C on Si's site near the interface of SiO2 on 4H-SiC(1-100), 0.3 Å into the amorphous SiO2 from interface 1, at a site bonded to 1 C + 3 O; TASK (remark: one site in one model; involves a charge that breaks a bond of the interface's own; the same calculation in HSE06 missed its lab check); effective correlation energy U (charge 0) 3.94 eV
Nb substituting for Hf near the a-HfO$_{2}$/a-SiO$_{2}$ interface, d = 0.2 Å from interface 2 into a-HfO$_{2}$, local coordination 7 × O; TASK (remark: one site in one model; not converged with the cell's size; the same calculation in HSE06 missed its lab check); effective correlation energy U (charge 0) 1.34 eV; effective correlation energy U (charge -1) 0.11 eV